Calculated properties

We ran r²SCAN on an N vacancy near the Si₃N₄/Al₀.₂₅Ga₀.₇₅N interface, polar faces of Al₀.₂₅Ga₀.₇₅N (4.0 Å into amorphous Si₃N₄ from interface 2 (N face, (0001̄), of Al₀.₂₅Ga₀.₇₅N), site bonded to 3 Si) (remark: one site in one model; a metastable level in HSE06; the same calculation in HSE06 missed its lab check) and found that its energy of the +2/+1 transition level relative to the valence-band edge of Al₀.₂₅Ga₀.₇₅N is 0.95 eV. We ran r²SCAN on a Ga dangling bond (backed by three N) with Si in place of the Ga near the interface of Al2O3 on Al0.25Ga0.75N(0001) (depth 0.8 Å in the Al₀.₂₅Ga₀.₇₅N, Ga-polar (0001) face against Al₂O₃, interface 1) (remark: one site in one model; the same calculation in HSE06 missed its lab check) and found that its energy of the +1/0 transition level relative to the valence-band edge of Al₀.₂₅Ga₀.₇₅N is 2.16 eV. When interstitial hydrogen near the interfaces of SiO₂ with the two polar faces of Al₀.₂₅Ga₀.₇₅N (4.8 Å into the Al0.25Ga0.75N from interface 2, the N face, (000-1), of Al0.25Ga0.75N against SiO2, bonded to 1 N at charge +1, bonded to 2 Al + 1 Ga at charge -1) is calculated with HSE06 (remark: one site in one model; a metastable level; this method missed its lab check), the energy of the 0/-1 transition level relative to the valence-band edge of Al₀.₂₅Ga₀.₇₅N is 1.90 eV, the distance below the Al₀.₂₅Ga₀.₇₅N CBM of the Fermi level at which charge states 0 and -1 have equal formation energy is 1.82 eV, the 0/-1 trap level above the valence band edge of amorphous SiO₂ is 2.84 eV and the conduction band minimum of amorphous SiO₂ minus the (0/-1) charge transition level is 4.63 eV. When V_N near the Al₀.₂₅Ga₀.₇₅N/GaN(0001) interface, with the Al₀.₂₅Ga₀.₇₅N pseudomorphic (6.0 Å deep in Al₀.₂₅Ga₀.₇₅N, from interface 1 (Ga-polar (0001) GaN against Al₀.₂₅Ga₀.₇₅N), coordinated by 1 Al and 3 Ga) is calculated with HSE06 (remark: one site in one model; a metastable level; this method missed its lab check), the energy of the +2/+1 transition level relative to the valence-band edge of Al₀.₂₅Ga₀.₇₅N is 0.67 eV and the distance below the Al₀.₂₅Ga₀.₇₅N CBM of the Fermi level at which charge states +2 and +1 have equal formation energy is 3.04 eV.